compound	symmetry	case	theory	remark	reduction in lattice thermal conductivity at 300 K [%]	Δ(1/κ) at 300 K [m K/kW]
3C-silicon carbide	F-43m, no. 216	platinum replacing carbon (Pt_C), neutral defects at 1e20 cm⁻³	r2SCAN + T-matrix and Boltzmann transport	this method missed its lab check	71	4.8